First-principles data

| crystal | symmetry | case | method | remark | result |
|---|---|---|---|---|---|
| Ga2PdCaGe | I4mm, tetragonal | (100) face, 6.2 Å thin film | r2SCAN+SOC | doubtful: it includes the strain energy of another functional's geometry | surface energy 0.98 J m-2 |
| In2Mg2Sr2Ba | R-3m, rhombohedral | (11-20) face, 5.2 Å thin film | SG4 | - | calculated E_gap 0.00 eV |
| Ga4C3 | C2/m, monoclinic | - | HLE16 | - | median of the energy distribution of optical transitions 4.942 eV |
| VZr2Hf2Se10 | C2/m, monoclinic | nanosheet, layer count 1 | r2SCAN+D3(BJ) | - | mean nearest-neighbour distance 2.616 Å; height difference Δz between the highest and lowest atoms 3.320 Å; unit-cell edge length a 3.734 Å; lattice parameter b 32.02 Å |